AgSc2Si2 (P4/mbm, no. 127), neutral antisite scandium on the silver sublattice, 30-atom cell, from the pure elements / MS-PBEl (remark: doubtful: it includes the strain energy of another functional's geometry) / E_form: -0.03 eV
Pd2Nb3 (I4/mmm, no. 139), neutral oxygen interstitial, 25-atom cell, Pd-rich / GGA-PBEsol / E_form: -3.22 eV
Sn3In2S7 (P21/m, no. 11), neutral sulfur-site vacancy (site 6 of 7), 48-atom cell, from the pure elements / GGA-PBEsol / E_form: 1.56 eV
Co3CaB2 (P6/mmm, no. 191), neutral carbon interstitial, 36-atom cell, from the pure elements / r²SCAN / E_form: 1.91 eV
Cu9NiPt2 (Cmmm, no. 65), neutral boron interstitial, 24-atom cell, from the pure elements / rMS-RPBEl (remark: doubtful: it includes the strain energy of another functional's geometry) / E_form: 0.39 eV
Ga8P3As3Sb2 (Amm2), neutral As vacancy (site 1 of 2), 32-atom cell, from the pure elements / MS1 (remark: doubtful: it includes the strain energy of another functional's geometry) / E_form: 2.79 eV
aluminum selenide (P3m1, no. 156), neutral selenium-site vacancy (site 2 of 3), 45-atom cell, Se-rich / HSE06+D3(BJ) (remark: doubtful: it includes the strain energy of another functional's geometry) / E_form: 4.07 eV
Ti2NbHf3C6 (C2/m, no. 12), neutral antisite niobium on the hafnium sublattice (site 1 of 2), 24-atom cell, from the pure elements / GGA-PBEsol / E_form: 0.57 eV